First-principles data

formula & space group & case & method & result & measured \\
\hline
tetragonal MnGe4S5 & I4, #79 & alternating spin-up and spin-down (101) planes & SCAN+rVV10 & total magnetic moment per atom 0.00 μB/atom & - \\
Ni3GeTe4 & I-42m & - & PET-OMat-S (machine-learned potential) & formation energy -0.10 eV/atom & - \\
orthorhombic MnFe4Ni3 & Pmm2, #25 & - & MACE-MPA-0 (machine-learned potential) & Voigt–Reuss–Hill shear modulus 78.18 GPa; VRH Young's modulus 199.1 GPa; Poisson's ratio (Voigt–Reuss–Hill average) 0.273; longitudinal sound velocity vl (polycrystalline) 5.510 km/s; vt (polycrystal) 3.079 km/s; Debye temperature from elastic constants 452.9 K & - \\
rhombohedral LaTiP2 & R-3m, #166 & - & r2SCAN-L & formation energy -1.37 eV/atom & - \\
orthorhombic ordered Rb2MgSn0.5Si0.5 & Amm2, #38 & - & GW (G0W0 from r2SCAN) & calculated VBM–CBM gap 0.63 eV & - \\
orthorhombic Ru6Ga5P & Immm, #71 & - & PBEsol & volume 13.1 Å^3/atom & - \\
tetragonal ordered MnNi2Si0.5Ge0.5 & P4/mmm, #123 & - & SevenNet-0 (machine-learned potential) & volume 11.7 Å^3/atom & - \\
trigonal Fe3Ni2 & P-3m1, #164 & using the Al3Ni2 cell parameters & rSCAN & density of states N(E) averaged over approximately EF ± 0.2 eV 0.684 states/eV per atom; spin polarization P close to the Fermi level -62.04 %; max. atomic spin moment ms 3.157 μB & unstrained Fe0.6Ni0.4 (alloy, Fm-3m): ordered moment 2.44 μB (polycrystal, for Fe, 298 K, disordered, neutron scattering) \\